Simulation summary

Compound; Symmetry; System; Method; Remark; Result
amorphous InGaZnO4 of low density (4.75 g/cm³); -; "O atom (bonded to 2 In, 1 Ga and 1 Zn; 3.53 Å from the defect) at two interstitial H from a split H2 (charge 0; as one H on metal and a hydroxyl; the metals nearest to either H are Zn at 1.9 Å, In at 1.9 Å, Ga at 2.4 Å, In at 2.5 Å and Zn at 3.2 Å)"; LAK on r2SCAN geometries; "such values missed their lab check; a learned potential made the glass"; ¹⁷O C_Q 1.53 MHz
Si₂Ge≡Ge• centre near the SiO2/relaxed Si0.75Ge0.25(001) interface; -; 0.9 Å into the Si0.75Ge0.25 from interface 1, total charge 0, reaction: Ge• + H2 → Ge-H + H; r2SCAN; "one path at one site in one model; an end point may not be fully relaxed; the same calculation in HSE06 missed its lab check"; reaction energy from isolated reactants to isolated products 1.36 eV
tetragonal tantalum arsenide (TaAs); I41md; freestanding 0.59-nm-thick (001)-oriented thin film, thickness: 4 atomic layers, termination: asymmetric (Ta on top), top-side adsorbate: ordered O at 8.4 atoms/nm², temperature: 300 K, transport axis: in-plane <100> with the lower conductance; PBEsol on rescaled r2SCAN geometries; not checked against measurements; "ballistic conductance normalised to width 2.95 G₀/nm; ballistic conductance normalised to cross-sectional area 0.392 ×10¹⁵ S/m²; per-area ballistic conductance ratio (G/A)/(G/A)_bulk 9.68; σ/σ_bulk in the constant relaxation time approximation with τ = τ_bulk 8.27; fraction of the adsorbate-free film's ballistic conductance along the same lattice direction 0.603"
a-SiO2 surface with an areal OH density of 4.1 × 10¹⁴ cm⁻²; -; "reaction O-H* + O-Zr(OH)3* → (O)2Zr(OH)2* + H2O (condensation; following O-H* + ZrCl4 → O-ZrCl3* + HCl and then O-ZrCl3* + H2O → O-ZrCl2(OH)* + HCl and then O-ZrCl2(OH)* + H2O → O-ZrCl(OH)2* + HCl and then O-ZrCl(OH)2* + H2O → O-Zr(OH)3* + HCl; the grafted Zr is bonded to one O and one OH of the surface), calculated in a cell of 1.45 square nanometers"; RPBE//r2SCAN+rVV10; "not checked against measurements; may be largely strain; one patch of a glass that a learned potential made"; "ΔE_rxn (to separated products) 0.39 eV; E_adsorbed products − E_reactants, before desorption 0.35 eV; desorption energy E_des of the gaseous product 0.04 eV"
amorphous Ga-Zn oxide (Ga:Zn = 1:2); -; "O atom (bonded to 1 Ga and 3 Zn; 3.37 Å from the defect) at an O vacancy (charge 0; the missing O was bonded to 2 Ga and 1 Zn; nearest metals Zn at 1.5 Å, Ga at 1.9 Å, Ga at 2.4 Å, Zn at 3.2 Å and Zn at 3.4 Å)"; LAK on r2SCAN geometries; "such values missed their lab check; a learned potential made the glass"; ¹⁷O C_Q 1.87 MHz
beta-gallium oxide; C2/m; pair made of an iron atom occupying a gallium lattice site and a germanium atom occupying a gallium lattice site, charge +1, spin 5/2, on the Ga site with 4 O at a mean 1.84 Å and the Ga site with 6 O at a mean 2.00 Å, about C1 symmetry, nucleus: O with 2 Ga at 1.84 to 1.93 Å and 1 Fe at 1.95 Å, 1.95 Å from the atom with the most spin; r2SCAN on HSE06 geometries; -; "quadrupolar coupling constant χ of oxygen-17 4.40 MHz; Voronoi spin population of the atom 0.155 electrons"
gas-phase ion-pair formation e⁻ + PtHMe(cod) → PtMe(cod)⁺ + H⁻ + e⁻; -; cod: 1,5-cyclooctadiene; ωB97M-V//ωB97X-D3(BJ); not checked against measurements; 0 K thermochemical limit for the reaction 8.64 eV
polar Pca2_1 ZrO2(001) slab between the (110) faces of two tungsten electrodes shorted together; -; 8 cation planes thick, bcc W strained to fit the film, abrupt single-domain model, polarization counted from cubic fluorite, with 1/2 O removed and 1/2 F added for each outermost cation at its top interface, at the bottom electrode; TASK on r2SCAN+rVV10 geometries; "the same calculation in r2SCAN+rVV10 missed its lab check; includes any change in the interface's bonding"; ferroelectric modulation of the electron barrier height (polarisation away from minus towards the electrode) -0.37 eV
amorphous In-Ga-Zn oxide (In:Ga:Zn = 1:3:2); -; "O atom (neighbours Ga at 1.81 Å (which has 4 O), Ga at 1.82 Å (3 O); 3.04 Å from the defect) at an O vacancy with one H 3.6 Å away (charge 0; as H on metal; the missing O was bonded to 1 Ga and 3 Zn; the metals nearest to the vacant site are Zn at 1.4 Å, Ga at 1.8 Å, Ga at 3.2 Å, Zn at 3.4 Å and Ga at 3.6 Å)"; LAK on r2SCAN geometries; "not checked against measurements; a learned potential made the glass; this form is never the stable one in HSE06"; "Fermi contact coupling A_iso of ¹⁷O -15.0 MHz; principal ¹⁷O HFCC (smallest in magnitude) -5.0 MHz; ¹⁷O hyperfine principal value (intermediate in magnitude) -5.1 MHz; largest-magnitude ¹⁷O A-tensor principal component -34.9 MHz"
pristine Mo(110); -; ordered monolayer of the thiol C6HF5S (R-SH → RS* + ½ H2, R = pentafluorophenyl); optB88-vdW on rev-vdW-DF2 geometries; "not checked against measurements; a small difference, which magnifies errors"; ΔE per added molecule (3.58 → 4.09 molecules/nm², ΔE < 0 favorable) -2.7 eV
bare Ir(111); -; "band of the antisymmetric N-C stretch of CH3 bonded to N (mixed with the rock of CH3 bonded to N; the higher in wavenumber of 2 such; one mode per cell) at the reacting site after the step SiMe3* → SiMe2* + Me* (earlier: SiMe3(NMe2) dissociates at its bond to NMe2), 1.0 nm² cell"; rev-vdW-DF2; "such values missed their lab check in r2SCAN+rVV10; the product may have lower forms"; harmonic wavenumber 1106 1/cm
am-Ta2O5 with a surface OH concentration of 4.7 per nm²; -; "surface O atom (bonded to Ta, and to Ta of the adsorbate; 0.4 Å below the adsorbate-free surface's top heavy atom) beside the adsorbed product of the step O-Ta(NtBu)(NEt2)2* + H2O → O-Ta(NtBu)(NEt2)(OH)* + HNEt2 (earlier: Ta(NtBu)(NEt2)3 binds at O-H and loses NEt2 as HNEt2), adsorbed at an areal density of 0.79/nm²"; r2SCAN ΔSCF on r2SCAN+rVV10 geometries; "its lab check passed, but had no case like this; one small patch, and a learned potential made the glass; the surface is metastable, as it has a lower form; the product may have lower forms"; "O 1s BE (vs. E_vac of the adsorbate-free surface, one-point calibration to experiment) 536.02 eV; XPS chemical shift of O 1s from the substrate component 0.78 eV; O 1s core-level shift excluding final-state screening, relative to the same line of the substrate 0.58 eV; final-state contribution to the O 1s core-level shift relative to the substrate peak 0.20 eV"
initially bare GaAs(110), after adsorbing 1.5 H per nm²; -; 1.35 nm² cell; r2SCAN+rVV10; from a provisional projection; "ICOHP(H-Ga), mean for added H bonded to 1 Ga -5.86 eV; average covalent bond order ICOBI between H and Ga for newly added H bonded to 1 Ga 0.91"
Zn-O bond cleavage in Zn(OH)(H2O)2-OZn(OH)(H2O)2 (a cluster model for In, Ga, Zn or Sn oxides such as IGZO or ITO) by H2PO4⁻ in aqueous solution; -; 3 additional explicit water molecules, 1 M etchant, pathway in which the metal first binds the incoming group; ωB97M-V/SMD//B3LYP-D4; "this method missed its lab check; the metal has fewer neighbors than in many solids, so may react far more easily than its film; the metal may hold too few waters; ωB97M-V's barriers on metals are below measured ones; forms with a further bridge, which can be much lower, were left out"; "gas-phase electronic component of the free-energy barrier at 25 °C 29.1 kJ mol⁻¹; contribution of implicit solvation to the free energy of activation at 25 °C -3.5 kJ mol⁻¹; ZPE correction to the activation free energy at 25 °C -4.2 kJ mol⁻¹; thermal enthalpy term in the activation free energy at 25 °C -0.7 kJ mol⁻¹; entropic contribution (−TΔS‡) to the Gibbs free energy of activation at 25 °C 1.2 kJ mol⁻¹"
c-silicon; -; pair made of a substitutional zinc dopant and an interstitial fluorine atom, M_tot = 1 μ_B at q = 0, M_tot = 0 μ_B at q = -1; r2SCAN; "from an extrapolated curve; such values missed their lab check"; "Franck–Condon energy EFC in final charge state 0, from the ground-state geometry of initial charge state -1 0.11 eV; HR factor, q = 0, starting at the q = -1 geometry 5.0"
aqueous complexation of [Ga(H2O)6]³⁺ with the dianion C7H4O3²⁻ yielding [Ga(C7H4O3)(H2O)4]⁺ plus 2 H2O; -; ligand, in any protonation state: salicylate; LC-ωPBE-D3(BJ)/SMD//B3LYP-D4 with no outer waters; "the same calculation in ωB97M-V/SMD missed its lab check; the method's mean absolute error on like measurements is 10.4 log units"; binding constant expressed as log10 K at 25 °C 34.9
an O vacancy with added N near the interface of amorphous HfO2 on amorphous InGa3Zn2O8; -; 2.5 Å into the amorphous InGa3Zn2O8 from interface 1; HISS; "one site in one model; includes a wider rearrangement of the stack; a lower structure may be missing; its depth differs with its charge; not checked against measurements"; binding energy Eb referenced to an isolated N atom, positive for a bound state, for the Fermi level at the valence band maximum of amorphous InGa3Zn2O8 9.78 eV
cubic ordered In0.25Al0.75As; P-43m; selenium atom occupying an arsenic lattice site, alloy with ordered site occupancies; r2SCAN with HSE06 band edges + a hydrogenic model with r2SCAN's band mass; this method missed its lab check; "(+1/0) level relative to the valence band maximum 2.10 eV; (+1/0) level's depth below the conduction band minimum 0.05 eV"
gaseous CoS2; -; name: cobalt disulfide; G0W0@ωB97X-D3(BJ)//ωB97X-D3(BJ); "not checked against measurements; a ground state's spin is unsure"; "binding energy of the occupied level numbered 7 from the HOMO, degenerate sets counted once 10.9 eV; binding energy of the occupied level numbered 8 from the HOMO, degenerate sets counted once 11.0 eV; binding energy of the occupied level numbered 9 from the HOMO, degenerate sets counted once 11.3 eV; binding energy of the occupied level numbered 10 from the HOMO, degenerate sets counted once 11.5 eV; binding energy of the occupied level numbered 11 from the HOMO, degenerate sets counted once 11.6 eV; binding energy of the occupied level numbered 12 from the HOMO, degenerate sets counted once 11.9 eV"
surface-hydroxylated m-ZrO2(-111) (4.5 OH_br/nm²); -; "surface Zr atom (bonded to 6 O; 1.3 Å below the adsorbate-free surface's top heavy atom) beside intact adsorbed GaMe3, adsorbed at an areal density of 0.75/nm²"; HSE06 ΔSCF on r2SCAN+rVV10 geometries; "its lab check passed, but had no case like this; its calibration, in a metal, may not carry over; a bond of the surface opens; less sure, as electrons probably drifted into a level that the hole pulls down; less sure for a transition metal in a compound"; Zr 3d5/2 BE (vs. E_vac of the adsorbate-free surface, one-point calibration to experiment) 186.54 eV
bixbyite In2O3(111) ALD starting surface with 3.4 bridging hydroxyls (OH) per nm²; -; reaction O-H* + InBr3 → O-InBr2* + HBr (first ligand exchange), cell cross-section 1.78 nm² parallel to the surface; r2SCAN+rVV10; -; "zero-point vibrational energy (ZPVE) correction to the adsorption energy of the reactant before it reacts 0.02 eV; ΔZPE of reaction (separated reactants → separated products) -0.14 eV"
clean (010)-oriented NiSi surface (Pnma convention, b shorter than a and c); -; "surface Si atom (bonded to 4 Ni and Si, and to Zr of the adsorbate; 0.2 Å above the adsorbate-free surface's top heavy atom) beside intact adsorbed Zr(NMe2)4, adsorbed at an areal density of 0.44/nm²"; PBEsol ΔSCF on r2SCAN+rVV10 geometries; "its lab check passed, but had no case like this; the thin slab distorts; the surface is metastable, as it has a lower form; partly dissociated, with a bond stretched by over 18%"; "Si 2p3/2 BE (vs. EF, one-point calibration to experiment) 98.95 eV; XPS chemical shift of Si 2p3/2 from the substrate component -0.82 eV"
surface reaction C2H5* → CH3* + CH2* on the Si termination of HfSi(210) indexed with b < c < a; -; -; harmonic transition-state theory on rev-vdW-DF2; this method missed its lab check on barriers; "decadic logarithm of the forward rate coefficient in s⁻¹ at 200 °C 0.5; decadic logarithm of the forward rate coefficient in s⁻¹ at 300 °C 2.7; decadic logarithm of the forward rate coefficient in s⁻¹ at 400 °C 4.3; log10 of the reverse rate constant in s⁻¹ at 300 °C, per site at unit coverages 1.3"
otherwise clean GaP(110); -; reaction C2H5* + H* → C2H6(g) (recombinative desorption) at two bonded surface atoms (Ga-C2H5 and P-H), 1.25 nm² cell; r2SCAN+rVV10; "this method missed its lab check on barriers; a higher saddle may lie on the way"; "activation energy 1.73 eV; transition-state energy relative to the adsorbed products 1.84 eV"